DFT results

1. the gas-phase dissociative ionization e⁻ + PCl2(OSiMe3) → PCl(OSiMe3)⁺ + Cl + 2 e⁻: r²SCAN-D4//ωB97X-D3(BJ) (remark: not checked against measurements) 0 K thermochemical limit for the reaction 10.67 eV
2. the gas-phase dissociative electron attachment e⁻ + Ir(OAc)3 → Ir(OAc)2 + OAc⁻: B2GP-PLYP-D3(BJ)//ωB97X-D3(BJ) (remark: not checked against measurements) 0 K thermochemical limit for the reaction 0.20 eV
3. ionizing electron–WO(OH) collision producing WO + OH⁺ + 2e in the gas phase: B2GP-PLYP-D3(BJ)//ωB97X-D3(BJ) (remark: not checked against measurements; a ground state's spin is unsure) 0 K thermochemical limit for the reaction 17.75 eV
4. gas-phase dissociative electron attachment e⁻ + 1,4-C6H4F2 → C6H4F (SMILES Fc1cc[c]cc1) + F⁻, parent molecule: 1,4-difluorobenzene: CCSD(T)//ωB97X-D3(BJ) (remark: not checked against measurements) 0 K thermochemical limit for the reaction 2.05 eV
5. AsHI + H⁻ channel of DEA to gaseous AsH2I: PBE0-D3(BJ)//ωB97X-D3(BJ) (remark: not checked against measurements) 0 K thermochemical limit for the reaction 2.24 eV
6. dissociative electron capture by Ru(N2) in the gas phase to form Ru⁻ and N2: B2GP-PLYP-D3(BJ)//ωB97X-D3(BJ) (remark: not checked against measurements; an atom's spin-orbit lowering may be too small) 0 K thermochemical limit for the reaction -0.14 eV
7. gas-phase dissociative electron attachment e⁻ + Zr(MeCp)2(OMe) → Zr(MeCp)(OMe)⁻ + MeCp: PBE0-D3(BJ)//ωB97X-D3(BJ) (remark: not checked against measurements; a ground state's spin is unsure) 0 K thermochemical limit for the reaction 4.01 eV
8. dissociative (e,2e) reaction of gas-phase CBr3 leading to neutral CBr2 and the Br⁺ ion: B2GP-PLYP-D3(BJ)//ωB97X-D3(BJ) (remark: not checked against measurements) 0 K thermochemical limit for the reaction 14.03 eV